First-principles data

Cl5 Co1 Cs3 in I4/mcm, neutral point defect Cl(i), 36-atom cell by GGA-PBEsol (remark: doubtful) -> calculated widest gap near the Fermi level 0.537 eV
Nb5 W2(100) slab in I4/mmm, 8.0 Å film by HSE -> work function 3.71 eV
Ba2 C1 I2 N2(010) slab in C2/m, 9.5 Å film by r²SCAN -> calculated smallest direct gap 3.594 eV
Fe5 Ge3 Mn1 in P-31m, point defect Mo(Mn) (8-fold site), 1 in 4 by GGA-PBEsol -> density of states within about 0.4 eV of the Fermi level 0.896 states/eV per atom, spin polarisation near the Fermi level 4.37 %, net spin moment of the cell 26.84 μB, largest spin moment on one atom 2.623 μB